We ran r²SCAN+rVV10 on the band of the antisymmetric C-H stretch of CH3 bonded to N (the lower in wavenumber of 2 such; 7 modes per cell) at the reacting site before the step O-Mo(NMe2)3* → O-MoH(NMe2)2* + MeN=CH2 (earlier: Mo(NMe2)4 binds at O-H and loses NMe2 as HNMe2) on alpha-cristobalite SiO2 (101) surface carrying 4.9 × 10¹⁴ single silanols/cm² (cell covering 1.6 square nanometres) and found that its d_avg of the bonds involved in the stretching mode is 1.099 Å and its interatomic force constant along the bond axis, from the Cartesian Hessian is 28.3 eV/Å².